We ran hybrid DFT (HSE06) on Ir on Ga's site in GaAlSb2 (space group P-4m2) (an ordered alloy, with the pure elements as reservoirs) (remark: a hybrid suits this metal reservoir poorly; not checked against measurements) and found that its formation energy at the VBM for charge state -1 is 2.83 eV.